Computed values

## CaSeO3 (space group P2_1/c)
r2SCAN results
ΔEf: -2.04 eV/atom

## Ag2SnSeS2 (space group Cmc2_1)
HSE06+D3 results
ΔEf: -0.28 eV/atom

## X2-Dy2SiO5
PBE0 results
ΔEf: -3.54 eV/atom

## Sc2O2S (space group P-3m1)
r2SCAN results
ΔEf: -3.34 eV/atom
experiment: Sc2O2S (hexagonal, P63/mmc): formation enthalpy = -1828 kJ/mol (298 K)

## CuZnGaSe3 (space group Cm)
r2SCAN+rVV10 results
ΔEf: -0.64 eV/atom

## Sc3Sb2Se (space group P-3m1)
r2SCAN results
ΔEf: -1.34 eV/atom

## wurtz-stannite Cu2MgSiS4
r2SCANh results
ΔEf: -0.89 eV/atom

## ScRhGe (space group Pnma)
r2SCAN results
ΔEf: -1.05 eV/atom

## LiGeSbSe3 (space group P3m1)
r2SCAN+rVV10 results
ΔEf: -0.52 eV/atom

## Mg3CdS4 (space group P-43m)
r2SCAN+rVV10 results
ΔEf: -1.43 eV/atom

## Na2AlF5 (space group Cmcm)
r2SCAN results
ΔEf: -3.44 eV/atom

## LiCaP (space group Pnma)
r2SCAN results
ΔEf: -1.20 eV/atom

## trirutile CoSb2O6
r2SCAN results
ΔEf: -1.52 eV/atom

## Ba9In3O2 (space group P-3m1)
r2SCAN results
ΔEf: -1.07 eV/atom

## K2NdAs5O15 (space group Cc)
r2SCAN results
ΔEf: -1.74 eV/atom

## TiNb2C3 (space group C2/m)
r2SCAN results
ΔEf: -0.78 eV/atom

## CdBeS2 (space group I-42d)
HSE06 results
ΔEf: -0.94 eV/atom

## Bi2SeS2 (space group R-3m)
r2SCAN+D4 results
ΔEf: -0.41 eV/atom

## MgCN2 (space group R-3m)
HSE06+D3 results
ΔEf: -0.69 eV/atom
experiment: formation enthalpy = -60.3 kcal/mol (298 K)

## Ga2AlAsSe3 (space group P1)
HSEsol results
ΔEf: -0.68 eV/atom

## KBaGa (space group P-3m1)
r2SCAN results
ΔEf: -0.31 eV/atom

## Nb2Ru5SiB2 (space group P4/mbm)
r2SCAN results
ΔEf: -0.65 eV/atom

## Sc3Ge7 (space group Cmmm)
r2SCAN results
ΔEf: -0.46 eV/atom

## AgGa3As2Se2 (space group P-4m2)
r2SCAN results
ΔEf: -0.48 eV/atom

## RhPdB (space group Fdd2)
r2SCAN results
ΔEf: -0.35 eV/atom

## Sm4Ni3Rh (space group Pmm2)
r2SCAN results
ΔEf: -0.45 eV/atom

## Y6IrSe5 (space group C2/m)
r2SCAN results
ΔEf: -1.89 eV/atom

## CdZn3S4 (space group I-42m)
HSE06+D3 results
ΔEf: -0.90 eV/atom

## La2Ni2Si (space group Immm)
r2SCAN+rVV10 results
ΔEf: -0.54 eV/atom

## Ag3ScCl6 (space group R-3)
HSE06 results
ΔEf: -1.28 eV/atom

## BaAg4Te3 (space group Cmcm)
HSEsol results
ΔEf: -0.63 eV/atom

## Lu2ZrO5 (space group Cmcm)
r2SCAN results
ΔEf: -3.78 eV/atom